Computed values

Within r2SCAN, interstitial Zn in tetragonal YZr2N3 (space group I4/mmm, No. 139) is found to have a net cell magnetic moment change ΔM for one added Zn atom of 0.00 μB. Interstitial Zn in tetragonal Hg3BeSe4 (space group I-42m, No. 121) was studied in r2SCAN+rVV10, where its net cell magnetic moment change ΔM for one added Zn atom equals 0.00 μB. Within r2SCAN, interstitial Zn in orthorhombic Cu5Ge2 (space group Cmcm, No. 63) is found to have a net cell magnetic moment change ΔM for one added Zn atom of 0.00 μB. Interstitial Zn in rhombohedral Hf2CN (space group R-3m, No. 166) was studied in r2SCAN, where its net cell magnetic moment change ΔM for one added Zn atom equals 0.00 μB. Interstitial Zn in MnNi7 (space group Fm-3m) was studied in r2SCAN, where its net cell magnetic moment change ΔM for one added Zn atom equals 0.73 μB.